C15 LaIr2, r2SCAN-relaxed structure by LAK + Boltzmann transport with a constant mean free path (remark: the same calculation in r2SCAN missed its lab check) → ordinary RH (295 K, B → 0) -6.12 ×10⁻¹⁰ m³/C
amorphous GaZnO_x (Ga/Zn = 1/5), O atom (bonded to 4 Zn; 3.38 Å from the defect) at interstitial H (charge +1; as a hydroxyl; nearest metals Zn at 2.4 Å, Zn at 2.5 Å, Zn at 2.5 Å, Zn at 2.6 Å and Zn at 2.6 Å) by r²SCAN (remark: not checked against measurements; a learned potential made the glass; without the cell's charged background, about 0.2 eV higher per unit of positive charge; with the core hole its sign may differ) → ΔEB(O 1s, initial state) with respect to the pristine-film O average 0.15 eV, initial-state O 1s core-level shift (CLS) from the same atom's binding energy in the pristine structure 0.17 eV
grain boundary self-diffusion along the (11-24)[1-100] symmetric tilt boundary in hcp Ru by r²SCAN (remark: this method missed its lab check) → activation enthalpy of diffusion in the [1-100] direction, including any defect formation enthalpy 3.19 eV, activation enthalpy of diffusion in the [22-4-3] direction, including any defect formation enthalpy 2.76 eV, minimum activation energy over directions, referenced to bulk diffusion -2.51 eV
fully strained Al0.25Ga0.75N on (0001) GaN, N atom (bonded to 1 Al at 1.90 Å and 3 Ga at 1.95 Å; 0.9 Å into the GaN from the interface at the N face (000-1) of GaN) in a stack by HSE06 ΔSCF (remark: atoms' shifts narrowly missed their lab check; one small model of the interface; the alloy is an ordered stand-in) → core-level shift (CLS) of N 1s from its mean binding energy at interior sites of the GaN -0.12 eV
the reactant complex of the gas-phase protolysis TaBr5 + CH3OH → Ta(CH3O)Br4 + HBr, singlet by r²SCAN-D4//ωB97X-D3(BJ) (remark: not checked against measurements) → enthalpy minus the summed enthalpies of the isolated reactants, all at 298 K -79.3 kJ mol⁻¹
cubic ordered Si0.5Ge0.5 in F-43m, No. 216, Ge primary knock-on atom (PKA), E_PKA = 11.9 eV, single run, coordination 4 Si, 144-atom box, 0 K, recoil angle ≈3° to [-1-1-1] and 3° to a PKA-to-neighbor bond vector, impact parameter b = 0.1 Å for Si 2.4 Å ahead by r²SCAN molecular dynamics → distance of the primary knock-on atom (PKA) from its initial position at 58.99 fs 1.33 Å, distance of the primary knock-on atom (PKA) from its initial position at 89.66 fs 1.46 Å, distance of the primary knock-on atom (PKA) from its initial position at 134.06 fs 1.61 Å, distance of the primary knock-on atom (PKA) from its initial position at 198.65 fs 1.71 Å, distance of the primary knock-on atom (PKA) from its initial position at 298.02 fs 1.57 Å, distance of the primary knock-on atom (PKA) from its initial position at 447.07 fs 1.89 Å
Mg-doped m-ZrO2 (P21/c), 3.12 cat% Mg, with 1.56% compensating O vacancies, polar-phase (111) in-plane lattice, ε∥ = +1%, this phase in its lowest-energy epitaxial orientation, single quasirandom Zr31MgO63 supercell by r²SCAN+rVV10 (remark: not checked against measurements; the monoclinic phase is strongly distorted) → tr(ε^S)/3 (static, relative) 21.7, out-of-plane static permittivity at fixed strain, long axis about 55° and twofold axis about 55° from the film normal, with the normal inside the obtuse monoclinic angle 22.2, average high-frequency dielectric constant ε∞ 4.99, lowest principal low-frequency permittivity at constant strain, electronic plus ionic 20.4, ε2^S (static, ε1^S ≤ ε2^S ≤ ε3^S, principal values) 21.6, maximum principal static dielectric constant, strain-clamped 23.1
N on O's site in amorphous In-Zn oxide (In:Zn = 1:1), at an O site originally bonded to Zn at 1.92 Å, Zn at 1.96 Å, Zn at 2.04 Å, In at 2.21 Å, Fermi level at the conduction band minimum, against ½N2 and ½O2 by HSE06 (remark: a learned potential made the glass; not checked against measurements, and a related check on crystals missed; a single hole may be bound too weakly; one site in one model) → formation energy at charge 0 4.71 eV
first-order saddle point on the gas-phase protolysis pathway from GeH4 + HCOOH to GeH3OCHO + H2, via the spin-singlet route by ωB97X-D3(BJ) → H–H bond-forming distance 0.93 Å, MBO(H–H) for the bond being formed 0.54
amorphous Ga-Zn oxide (Ga:Zn = 2:1), O atom (bonded to 2 Ga and 1 Zn at 1.87 to 1.90 Å), defect-free, quenched sample 2 by LAK on r²SCAN geometries (remark: such values missed their lab check; a learned potential made the glass) → oxygen-17 quadrupolar coupling C_Q 4.65 MHz
aqueous Ge-Si scission with F⁻ as the etching species (GeH2(SiH3)-SiH3 cluster for SiGe), 3 additional explicit water molecules, 1 M etchant, direct pathway without adduct formation by DLPNO-CCSD(T)/CBS//B3LYP-D4 plus ωB97M-V/SMD solvation (remark: this method missed its lab check; the change with temperature is unreliable; ωB97M-V's barriers for Ge and SiGe are far above those from measured etch rates) → base-10 logarithm of the per-bond Eyring rate in s⁻¹ at 80 °C and an etchant concentration of 1 mol L⁻¹ -16.2
cubic platinum (Pt) in Fm-3m, No. 225, atomic hydrogen adsorbed on the (111) surface, hydrogen adsorbed in the middle of a 13.6 Å wide terrace of unreconstructed vicinal (557), coordinated to 1 Pt of that terrace, at a coverage of one per 8.3 Å of close-packed type-A step with a square microfacet by PBEsol → z − z(unrelaxed terrace) 1.66 Å, shortest hydrogen-platinum distance 1.55 Å